At the r2SCAN+rVV10 with HSE06 band edges level, the Pm-3m ScPt (110)/Fm-3m MgO (100) interface (remark: this method failed a lab check: a barrier's change between two metals on one substrate) shows an n-SBH of 2.26 eV and a p-SBH of 4.43 eV.
At the r2SCAN+rVV10 with HSE06 band edges level, monolayer WSi2N4 on Ru(10-10) (remark: this method failed a lab check: a barrier's change between two contacts, against spectra) shows an n-SBH of 0.743 eV and a p-SBH of 1.95 eV.
At the r2SCAN with HSE06 band edges level, a Li contact on AlGaAs2 (001) (remark: this method failed a lab check: a barrier's change between two contacts on one III–V crystal; this method failed a lab check: a barrier's change between two nitrides or other such compounds on Si or Ge) shows an n-SBH of 0.101 eV and a p-SBH of 1.64 eV.
At the r2SCAN+rVV10 with HSE06 band edges level, the Cmcm Zr3AlN (010)/P6_3/mmc CaIn2P2 (0001) interface (remark: this method failed a lab check: a barrier's change between two metals on one substrate) shows an n-SBH of 1.03 eV and a p-SBH of 0.115 eV.
At the r2SCAN+rVV10 with HSE06 band edges level, monolayer α-In2Se3 (tetrahedral In down) on HfSiS (remark: this method failed a lab check: a barrier's change between two contacts, against spectra) shows an n-SBH of 0.662 eV and a p-SBH of 0.876 eV.
At the r2SCAN+rVV10 with HSE06 band edges level, Fm-3m VN(100) on I4/mcm SrS2(112) (remark: this method failed a lab check: a barrier's change between two metals on one substrate) shows an n-SBH of 1.13 eV and a p-SBH of 1.25 eV.
At the r2SCAN+rVV10 with HSE06 band edges level, a W (110) coating on NaF (001) shows an n-SBH of 3.39 eV.
According to r2SCAN with HSE06 band edges, AuGa2 on Cd2SeTe(110) (remark: this method failed a lab check: a barrier's change between two contacts on one III–V crystal; this method failed a lab check: a barrier's change between two nitrides or other such compounds on Si or Ge) has an n-SBH of 0.0208 eV and a p-SBH of 1.08 eV.